Simulation summary

With optB88-vdW, we obtain for a neutral S-site vacancy (site 5 of 6) in Sn$_4$S$_6$SeTe (P3m1) (36-atom cell, from the pure elements) (remark: doubtful: it includes the strain energy of another functional's geometry) a formation energy of 1.6 eV.
With PBEsol, we obtain for Ag4TeSe2S3 (C2/m) a formation energy of 0.0 eV/atom.
With r2SCAN, we obtain for MnFe$_3$PtNi$_3$ (P4mm) a formation energy of -0.2 eV/atom.
With HSE06, we obtain for the (010) surface of Hg3S2Te (Cc) (13.0 Å film) a calculated smallest direct gap of 1.052 eV.
With r2SCAN, we obtain for MgHfNiCu (F$\bar{4}$3m) a lattice constant a of 6.227 Å.
Calculations on neutral antisite Al on the In sublattice (5-fold site) in ordered In$_{1.5}$Al$_{0.5}$O$_3$ (P$\bar{6}$m2) (30-atom cell, from the pure elements) with LDA (remark: doubtful: it includes the strain energy of another functional's geometry) yield a formation energy of -4.4 eV.
Calculations on neutral antisite Mn on the Co sublattice in V$_3$Mn$_2$Co (P4/mmm) (24-atom cell, from the pure elements) with MACE-MPA-0 (machine-learned potential) yield a formation energy of -0.6 eV.
With HSE06, we obtain for Cu substituting for Mo in Mo2C (P-31m) (1 in 18) (remark: doubtful) a substitution energy of 1.3 eV.
With LDA, we obtain for UCoP$_2$ (P4/nmm) a density of states within about 0.2 eV of the Fermi level of 1.764 states/eV per atom, a spin polarisation near the Fermi level of 42.22 % and a largest spin moment on one atom of 0.953 μB.
With PBEsol, we obtain for the (100) face of BaMgCuAs$_2$ (I$\bar{4}$m2) (6.3 Å film) a density of states within about 0.2 eV of the Fermi level of 0.424 states/eV per atom.
Calculations on the (100) face of Tl$_2$HgBr$_4$ (C2/m) (11.8 Å film) with HSEsol yield an electron affinity of 3.7 eV.
Calculations on Nb$_6$CS$_7$ (P1) (close pair) with PBEsol yield a density of states within about 0.4 eV of the Fermi level of 0.400 states/eV per atom.
With r2SCAN, we obtain for the (110) face of CrRuIrGa (F$\bar{4}$3m) (4.2 Å film) (remark: not the ground state; doubtful) a density of states within about 0.2 eV of the Fermi level of 0.636 states/eV per atom, a spin polarisation near the Fermi level of 41.20 % and a largest spin moment on one atom of 3.061 μB.
Calculations on Zn$_4$Si$_3$GeO$_{12}$ (Cm) with r2SCAN yield a formation energy of -2.3 eV/atom.
Calculations on Se substituting for Te in BaLaTe2 (R-3m) (1 in 14) with r²SCAN+SOC (remark: doubtful) yield a density of states within about 0.4 eV of the Fermi level of 0.491 states/eV per atom.
Calculations on Ti$_8$V$_4$PdAu$_3$ (Cm) with r2SCAN yield a volume of 15 Å³/atom.
Calculations on Lu substituting for Y (next to 1 Pt, 2 S and 3 Se) in Y4PtSe2S (P2/m) (1 in 16) with r2SCAN yield a substitution energy of 0.4 eV.
Calculations on K$_2$Cd$_2$STe$_2$ (C2/m) with r2SCAN yield a hole mass (harmonic mean over directions) of 0.538 m_e, a shear modulus (Hill average) of 8.31 GPa, a Young's modulus (Hill average) of 21.87 GPa, a Poisson's ratio (Hill average) of 0.317, a longitudinal speed of sound in a polycrystal of 2.724 km/s and a transverse speed of sound in a polycrystal of 1.411 km/s.
With HSE12s, we obtain for Cu$_5$Zn$_6$ (Immm) a calculated band gap of 0.0 eV.
With r²SCAN+rVV10, we obtain for ZrPt2Se5Te (Cm) (remark: doubtful) a mean electron effective mass of 1.40 m_e.
With r2SCAN, we obtain for Ag$_2$HgSiSe$_4$ (Pmn2$_1$) a calculated band gap of 0.4 eV.
With BLYP, we obtain for a substitutional Pt impurity at the Ni site in ZrNiSi (P4/nmm) (1 in 8) (remark: doubtful: it includes the strain energy of another functional's geometry) a substitution energy of -0.3 eV.
With r²SCAN+D3(BJ), we obtain for In substituting for Ga in GaAl2P2Sb (I-4m2) (1 in 5) a substitution energy of 0.1 eV.
Calculations on the (100) face of CaFeO$_2$Cl (C2/m) (9.4 Å film) with PBEsol (remark: not the ground state) yield a density of states within about 0.2 eV of the Fermi level of 0.471 states/eV per atom, a spin polarisation near the Fermi level of -40.88 % and a largest spin moment on one atom of 3.630 μB.
Calculations on Ni$_8$CuAu (C2/m) with LDA (remark: doubtful: it includes the strain energy of another functional's geometry) yield an energy of mixing from Ni4Cu and Ni4Au in the Immm structure of 4.822 meV/atom.
With PET-MAD-S 1.6 (machine-learned potential), we obtain for neutral antisite Cd on the Zn sublattice in Cd$_5$ZnSe$_2$Te$_4$ (P3m1) (48-atom cell, from the pure elements) a formation energy of 0.0 eV.
Calculations on a (110)-oriented Li1 Na1 Se2 Zn1 surface (C2/m) (11.4 Å thick layer) with r2SCAN yield an ionization energy of 5.3 eV.
With HSE06, we obtain for a substitutional Si impurity at the As site in B$_4$PAsSb$_2$ (Pmm2) (1 in 8) (remark: doubtful: it includes the strain energy of another functional's geometry) a substitution energy of 0.8 eV.
With WC, we obtain for the (010) face of Ba$_2$Si (Pnma) (10.5 Å film) (remark: doubtful: it includes the strain energy of another functional's geometry) a surface energy of 0.6 J/m2.
With BEEF-vdW, we obtain for a neutral Ba-site vacancy (next to 4 Au and 3 Cu) in Ba$_2$AuCu (Pmc2$_1$) (32-atom cell, from the pure elements) (remark: doubtful: it includes the strain energy of another functional's geometry) a formation energy of 1.6 eV.
With PBEsol, we obtain for Hf$_3$RhCo$_2$ (P4/mmm) a volume of 16 Å³/atom.
Calculations on a substitutional Br impurity at the Te site in stannite Cu$_2$CdSiTe$_4$ (1 in 16) with r2SCAN yield a lattice constant a of 6.137 Å, a lattice constant c of 11.97 Å, a mean distance from the doped site to its 4 nearest neighbours of 2.757 Å and a change in volume per atom of 0.580 %.